MoTiS3Se (R3m, rhombohedral) by BEEF-vdW -> density of states within about 0.2 eV of the Fermi energy 0.379 states/eV per atom